amorphous Al2O3 with 7.2 OH per 100 Å² of surface, reaction MoOF4 → MoOF3* + F* at a full inhibitor layer of acetic acid (bound by AcOH + OH* → C2H3O2* + H2O; 5.4 per nm²), less one molecule per cell,, 1.11 nm² supercell by HSE06-D3(BJ)//r2SCAN+rVV10 (remark: not checked against measurements; one patch of a glass that a learned potential made; the reference layer relaxed to a lower form; the slab has a lower form) => apparent activation energy relative to the separated reactants 0.29 eV, energy barrier with respect to the adsorbed state 1.33 eV, ΔETS, inhibited minus uninhibited surface, each at its best site 0.91 eV, adsorbed-product state energy with respect to the isolated reactants -0.25 eV
a-Si3N4 with an areal density of 4.3 per nm² for NH2 and 4.3 per nm² for NH, reaction N-H* + MoO2Cl2 → N-MoO2Cl* + HCl at a full inhibitor layer of CF3COOH (bound by CF3COOH + NH2* → C2O2F3* + NH3; 3.4 per nm²), less one molecule per cell,, 1.16 nm² supercell by ωB97M-V//r2SCAN+rVV10 (remark: not checked against measurements; its edge-sharing tetrahedra may be unusually reactive; one patch of a glass that a learned potential made; the slab has a lower form) => apparent activation energy relative to the separated reactants 0.19 eV, energy barrier with respect to the adsorbed state 1.16 eV, adsorbed-product state energy with respect to the isolated reactants 0.14 eV, overall reaction energy, separated reactants to separated products 0.12 eV
amorphous Ta2O5 with 4.7 OH per 100 Å² of surface, reaction O-H* + Ru(tmm)(CO)3 → O-Ru(CO)3(tmm·H)* (Ru(tmm)(CO)3 = tricarbonyl(trimethylenemethane)ruthenium) at a full inhibitor layer of trimethoxy(propyl)silane (bound by Si(nPr)(OMe)3 + H* → SiC5H13O2* + CH4O; 1.6 per nm²), less one molecule per cell,, 1.27 nm² supercell by ωB97M-V//r2SCAN+rVV10 (remark: not checked against measurements; one patch of a glass that a learned potential made; the slab has a lower form) => apparent activation energy relative to the separated reactants 0.65 eV, energy barrier with respect to the adsorbed state 1.42 eV, ΔETS, inhibited minus uninhibited surface, each at its best site 0.41 eV, adsorbed-product state energy with respect to the isolated reactants -1.01 eV
hydrogenated amorphous carbon (a-C:H) with 36% H (modelled as C96H54), reaction C=C + H2O → C(OH)-CH of one molecule with one C=C bond, at one 1.33 Å bond picked as typical, with the attacked C bonded to 3 C, and the double bond's other C to 3 C at angles of 108° and 125° to the bond by rev-vdW-DF2 on r2SCAN+rVV10 geometries (remark: barely checked against measurements; the glass is a bond-switching model; probably about 0.2 eV too low, to judge by coupled cluster on molecules; the highest of 2 saddles) => transition-state energy relative to the gas-phase molecule and pristine glass 2.50 eV, transition-state energy above the molecule's lowest state beside the bond 2.56 eV